Calculated properties

Calculations on W on Hf's site next to a vacancy of Hf in monoclinic HfO2 [P21/c] (charge -3, spin 1/2, about C1 symmetry, nucleus: O with 1 W at 1.85 Å and 1 Hf at 2.01 Å, 1.85 Å from the atom with the most spin) with hybrid DFT (HSE06) (remark: the sign means little, as η is near 1) yield a ¹⁷O quadrupolar coupling constant CQ of 2.80 MHz and a quadrupolar asymmetry parameter ηQ of 0.95.

With r²SCAN on HSE06 geometries, we obtain for the magnesium–hydrogen complex (Mg_Al–H_i) in theta-Al2O3 [C2/m, #12] (charge -1, spin 1/2, on the Al site with 6 O at a mean 1.93 Å, about C1 symmetry, nucleus: O with 1 H at 1.43 Å, 2 Al at 1.75 to 1.87 Å and 1 Mg at 2.06 Å, 1.43 Å from the atom with the most spin) (remark: this charge is never the stable one) a ¹⁷O quadrupolar coupling constant CQ of 2.52 MHz and a spin density integrated over the atom's Voronoi cell of 0.218 electrons.